QSGW with the vertex predicts that rock-salt silver fluoride has a quasiparticle band gap from QSGW including vertex corrections of 3.06 eV and a minimum direct band gap from QSGW with vertex corrections of 4.67 eV. In the lab, AgF (Fm-3m) shows a band gap of 2.8 eV (rocksalt, indirect) and a smallest direct gap of 4.63 eV (single crystal, direct transition at zone centre).